Calculated properties

Crystal  Case  Method  Remark  Relative phase energy E − E(rutile) [meV per formula unit]
Er-doped, O-deficient anatase TiO₂ (2 Er_Ti + 1 V_O in 8 f.u.)  minimum-energy configuration among those examined, at zero applied stress  HSE06 on r2SCAN+rVV10 geometries  the same calculation in r2SCAN+rVV10 missed its lab check; the anatase cell is probably only metastable; the anatase cell is partly reconstructed; these methods wrongly put other TiO2 phases below rutile  -83.6
Dy-doped, O-deficient anatase TiO₂ (2 Dy_Ti + 1 V_O in 12 f.u.)  minimum-energy configuration among those examined, at zero applied stress  HSE06 on r2SCAN+rVV10 geometries  the same calculation in r2SCAN+rVV10 missed its lab check; the rutile cell is partly reconstructed; the rutile cell can't hold a distortion that may lower it; the anatase cell is partly reconstructed; these methods wrongly put other TiO2 phases below rutile  -67.3
Ti-site co-substituted α-PbO₂-type TiO₂ (2 Ga + 2 Ta, 8-f.u. cell)  minimum-energy configuration among those examined, at zero applied stress  HSE06 on r2SCAN+rVV10 geometries  the same calculation in r2SCAN+rVV10 missed its lab check; these methods wrongly put other TiO2 phases below rutile; the α-PbO2-type cell's phonons weren't tested  -32.2
anatase TiO2 with 3 Ge for Ti in 8 formula units  one quasi-random cell, stress-free  DFT-PBEsol  the same calculation in r2SCAN+rVV10 missed its lab check; these methods wrongly put other TiO2 phases below rutile  16.8
anatase TiO₂ with 1 Ti replaced by Zr in a supercell of 8 formula units  cell relaxed at zero pressure  DFT-PBEsol  the same calculation in r2SCAN+rVV10 missed its lab check; these methods wrongly put other TiO2 phases below rutile  -65.7
α-PbO2-type TiO2 with 6 Ge for Ti in 8 formula units  one quasi-random cell, stress-free  DFT (LDA)  the same calculation in r2SCAN+rVV10 missed its lab check; these methods wrongly put other TiO2 phases below rutile; the α-PbO2-type cell's phonons weren't tested  12.7
α-PbO₂-type TiO₂ with 1 Mg substituted for Ti and 1 O vacancy per 8 formula units  minimum-energy configuration among those examined, at zero applied stress  HSE06 on r2SCAN+rVV10 geometries  the same calculation in r2SCAN+rVV10 missed its lab check; these methods wrongly put other TiO2 phases below rutile; the α-PbO2-type cell's phonons weren't tested  20.7
anatase TiO₂ supercell of 8 formula units with 1 Be and 1 W substituting for Ti  minimum-energy configuration among those examined, at zero applied stress  DFT (LDA)  the same calculation in r2SCAN+rVV10 missed its lab check; the rutile cell is partly reconstructed; these methods wrongly put other TiO2 phases below rutile  11.9
α-PbO₂ phase of TiO₂ with 1 cerium in place of titanium per 8 formula units  cell relaxed at zero pressure  DFT-PBEsol  the same calculation in r2SCAN+rVV10 missed its lab check; the α-PbO2-type cell is partly reconstructed; these methods wrongly put other TiO2 phases below rutile; the α-PbO2-type cell's phonons weren't tested  -56.3
Ti-site co-substituted α-PbO₂-type TiO₂ (1 Mg + 2 Sb, 8-f.u. cell)  minimum-energy configuration among those examined, at zero applied stress  HSE06 on r2SCAN+rVV10 geometries  the same calculation in r2SCAN+rVV10 missed its lab check; these methods wrongly put other TiO2 phases below rutile; the α-PbO2-type cell's phonons weren't tested  12.1
yttrium- and chlorine-doped TiO₂ anatase (2 Y in place of titanium and 2 Cl in place of oxygen in 8 formula units)  minimum-energy configuration among those examined, at zero applied stress  DFT (LDA)  the same calculation in r2SCAN+rVV10 missed its lab check; functionals give different forms of the anatase cell; these methods wrongly put other TiO2 phases below rutile  22.0
Ba-doped, O-deficient anatase TiO₂ (1 Ba_Ti + 1 V_O in 16 f.u.)  minimum-energy configuration among those examined, at zero applied stress  HSE06 on r2SCAN+rVV10 geometries  the same calculation in r2SCAN+rVV10 missed its lab check; the rutile cell is partly reconstructed; the rutile cell can't hold a distortion that may lower it; the anatase cell is partly reconstructed; these methods wrongly put other TiO2 phases below rutile  -82.8
α-PbO₂-type TiO₂ with 2 Ga substituted for Ti and 1 O vacancy per 12 formula units  minimum-energy configuration among those examined, at zero applied stress  HSE06 on r2SCAN+rVV10 geometries  the same calculation in r2SCAN+rVV10 missed its lab check; these methods wrongly put other TiO2 phases below rutile; the α-PbO2-type cell's phonons weren't tested  17.2
anatase TiO₂ supercell of 8 formula units with 1 Y and 1 Ta substituting for Ti  minimum-energy configuration among those examined, at zero applied stress  HSE06 on r2SCAN+rVV10 geometries  the same calculation in r2SCAN+rVV10 missed its lab check; these methods wrongly put other TiO2 phases below rutile  -100.0
anatase TiO₂ supercell of 16 formula units with 1 Ba and 2 Ta substituting for Ti  minimum-energy configuration among those examined, at zero applied stress  r2SCAN+rVV10  this method missed its lab check; the rutile cell is partly reconstructed; the rutile cell can't hold a distortion that may lower it; these methods wrongly put other TiO2 phases below rutile  -53.1
α-PbO2-type TiO2 with 4 Al for Ti and 2 O vacancies in 12 formula units  minimum-energy configuration among those examined, at zero applied stress  DFT-PBEsol  the same calculation in r2SCAN+rVV10 missed its lab check; the α-PbO2-type cell is probably only metastable; these methods wrongly put other TiO2 phases below rutile; the α-PbO2-type cell's phonons weren't tested  -20.6
Ti-site co-substituted α-PbO₂-type TiO₂ (1 Lu + 1 Ta, 8-f.u. cell)  minimum-energy configuration among those examined, at zero applied stress  r2SCAN+rVV10  this method missed its lab check; functionals give different forms of the α-PbO2-type cell; these methods wrongly put other TiO2 phases below rutile; the α-PbO2-type cell's phonons weren't tested  -58.9
α-PbO₂-type TiO₂ co-doped with 2 Sc on Ti sites and 2 Cl on O sites in 8 formula units  minimum-energy configuration among those examined, at zero applied stress  HSE06 on r2SCAN+rVV10 geometries  the same calculation in r2SCAN+rVV10 missed its lab check; the α-PbO2-type cell is partly reconstructed; these methods wrongly put other TiO2 phases below rutile; the α-PbO2-type cell's phonons weren't tested  -3.7
boron- and fluorine-doped TiO₂ anatase (1 B in place of titanium and 1 F in place of oxygen in 8 formula units)  minimum-energy configuration among those examined, at zero applied stress  DFT-PBEsol  the same calculation in r2SCAN+rVV10 missed its lab check; these methods wrongly put other TiO2 phases below rutile  -5.7
anatase TiO₂ supercell of 8 formula units with 2 Ga and 1 Mo substituting for Ti  minimum-energy configuration among those examined, at zero applied stress  r2SCAN+rVV10  this method missed its lab check; these methods wrongly put other TiO2 phases below rutile  42.1
anatase TiO2 with 1 W for Ti and 2 N for O in 8 formula units  lowest arrangement found, stress-free  DFT-PBEsol  the same calculation in r2SCAN+rVV10 missed its lab check; these methods wrongly put other TiO2 phases below rutile  -70.1
Ti-site co-substituted α-PbO₂-type TiO₂ (1 Sr + 2 Ta, 8-f.u. cell)  minimum-energy configuration among those examined, at zero applied stress  HSE06 on r2SCAN+rVV10 geometries  the same calculation in r2SCAN+rVV10 missed its lab check; the α-PbO2-type cell is partly reconstructed; these methods wrongly put other TiO2 phases below rutile; the α-PbO2-type cell's phonons weren't tested  -53.2
Gd-doped, O-deficient anatase TiO₂ (2 Gd_Ti + 1 V_O in 8 f.u.)  minimum-energy configuration among those examined, at zero applied stress  HSE06 on r2SCAN+rVV10 geometries  the same calculation in r2SCAN+rVV10 missed its lab check; the anatase cell is probably only metastable; the anatase cell is partly reconstructed; these methods wrongly put other TiO2 phases below rutile  -94.0
Sc-doped, O-deficient anatase TiO₂ (2 Sc_Ti + 1 V_O in 12 f.u.)  minimum-energy configuration among those examined, at zero applied stress  r2SCAN+rVV10  this method missed its lab check; the rutile cell can't hold a distortion that may lower it; these methods wrongly put other TiO2 phases below rutile  -20.1